Calculated properties

With HSE06, we obtain for the (0 1 0) surface plane of orthorhombic platinum nickel germanide (Pt5NiGe3) [Amm2, #38] (17.3 Å film) a density of states within about 0.2 eV of the Fermi energy of 0.172 states/eV per atom.
Calculations on hexagonal barium strontium ruthenium oxide (BaSrRu2O6) [P6_3/mmc, #194] with SevenNet-l3i5 (machine-learned potential) yield a C44 of 39.83 GPa, a highest zone-center phonon frequency of the computed cell of 654.0 1/cm, a Poisson's ratio (Hill) of 0.329, a longitudinal sound speed in the polycrystalline material of 5.342 km/s, a shear sound speed (polycrystalline) of 2.700 km/s and a Debye temperature (elastic) of 377.6 K.